{"compound": "rhombohedral CaZrAs2", "space_group": "R-3m", "method": "DFT (PBEsol)", "DOS near E_F (about ±0.2 eV) [states/eV per atom]": 0.174, "average v_F [10⁵ m/s]": 5.904}
{"compound": "orthorhombic ZrTaSi2", "space_group": "Pmmm", "method": "DFT (PBE)", "DOS near E_F (about ±0.2 eV) [states/eV per atom]": 0.528, "average v_F [10⁵ m/s]": 5.683}
{"compound": "orthorhombic NbGeO4", "space_group": "Cmmm", "method": "DFT (LDA)", "DOS near E_F (about ±0.2 eV) [states/eV per atom]": 0.256}
{"compound": "tetragonal InHgO", "space_group": "P4/mmm", "system": "fixed InNaO cell", "method": "DFT (PBE)", "DOS near E_F (about ±0.2 eV) [states/eV per atom]": 0.393}
{"compound": "hexagonal GaBAs2", "space_group": "P-6m2", "method": "DFT (PBE)", "DOS near E_F (about ±0.2 eV) [states/eV per atom]": 0.044}
{"compound": "ordered Hf0.5Ti0.5SSe", "system": "two-dimensional crystal", "method": "MS2", "remark": "doubtful", "DOS near E_F (about ±0.2 eV) [states/eV per atom]": 0.067}
{"compound": "Cd4SSe2Te", "space_group": "P4mm", "method": "optB88-vdW", "DOS near E_F (about ±0.2 eV) [states/eV per atom]": 0.172}
{"compound": "orthorhombic CoPtPdNi", "space_group": "Cmmm", "system": "+1.5% strain applied along the [001] axis", "method": "WC", "DOS near E_F (about ±0.2 eV) [states/eV per atom]": 1.249, "spin polarisation of the electronic states near the Fermi level [%]": -63.66, "maximum site-projected spin moment [μB]": 1.929}